Computed values

r²SCAN+rVV10 run on Cs₃Mg₂Br₇ (I4/mmm) finished: distance to the next valence band = 0.00 eV
r²SCAN+rVV10 run on C₁₁H₁₇N₃O₄S (P-1) finished: distance to the next valence band = 0.01 eV
r²SCAN+rVV10 run on RbAg₂CuSe₂ (Pnnm) finished: distance to the next valence band = 0.18 eV
r²SCAN+rVV10 run on Ba₂Ca₂Bi₃ (C2/m) finished: distance to the next valence band = 0.15 eV
DFT-r2SCAN run on Ba₃SrMo₄O₁₆ (P1) finished: distance to the next valence band = 0.00 eV
DFT-r2SCAN run on Ba₂PrSbO₆ (R-3) finished: distance to the next valence band = 0.03 eV
DFT-r2SCAN run on Ag₃PS₃ (R3c) finished: distance to the next valence band = 1.14 eV
r²SCAN+rVV10 run on K2SmP2S7 (C2) finished: distance to the next valence band = 0.01 eV
r²SCAN+rVV10 run on FrGeAt3 (R3m) finished: distance to the next valence band = 0.84 eV
DFT-r2SCAN run on Li2Cu2ThSe4 (C2/m) finished: distance to the next valence band = 0.22 eV
DFT-r2SCAN run on CsNa₂Ca₂F₇ (I4/mmm) finished: distance to the next valence band = 0.00 eV
DFT-r2SCAN run on Cs3La(N3)6 (P-1) finished: distance to the next valence band = 0.01 eV
DFT-r2SCAN run on AgBiF₄ (I4₁/amd) finished: distance to the next valence band = 0.04 eV
DFT-r2SCAN run on rhombohedral LaWN₃ finished: distance to the next valence band = 0.63 eV
r²SCAN+rVV10 run on Sr₂GeBr₆ (P2₁/c) finished: distance to the next valence band = 0.00 eV
r²SCAN+rVV10 run on C₄H₅AgN₂ (P2₁/c) finished: distance to the next valence band = 0.00 eV
DFT-r2SCAN run on KLiCdO2 (C2/m) finished: distance to the next valence band = 0.09 eV
DFT-r2SCAN run on LiBeBO₃ (P-1) finished: distance to the next valence band = 0.13 eV
r²SCAN+rVV10 run on Cd₃SeS₂ (Fdd2) finished: distance to the next valence band = 0.00 eV
r²SCAN+rVV10 run on NH2TeF5 (P21) finished: distance to the next valence band = 0.00 eV
r²SCAN+rVV10 run on C₄H₄CuIN₂S (P-1) finished: distance to the next valence band = 0.00 eV
r²SCAN+rVV10 run on BiSF (P3m1) finished: distance to the next valence band = 0.80 eV
r²SCAN+rVV10 run on MgGa₂Br₈ (C2/m) finished: distance to the next valence band = 0.00 eV
r²SCAN+rVV10 run on RbNdIn2I6 (R3) finished: distance to the next valence band = 0.78 eV
DFT-r2SCAN run on PbHClF₂ (P2₁/m) finished: distance to the next valence band = 0.00 eV
DFT-r2SCAN run on Na₂Pb(BO₃)₂ (R-3) finished: distance to the next valence band = 0.02 eV
DFT-r2SCAN run on IrPSe (P2₁3) finished: distance to the next valence band = 0.00 eV
r²SCAN+rVV10 run on CsK₂InBr₄ (P2/m) finished: distance to the next valence band = 1.03 eV
r²SCAN+rVV10 run on Na₂LiInBr₄ (Cmcm) finished: distance to the next valence band = 0.00 eV
DFT-r2SCAN run on AgAl₁₁O₁₇ (Cmcm) finished: distance to the next valence band = 0.00 eV
r²SCAN+rVV10 run on Na₅TlBr₆ (C2/m) finished: distance to the next valence band = 0.94 eV
r²SCAN+rVV10 run on SbPoCl (P6₃mc) finished: distance to the next valence band = 0.99 eV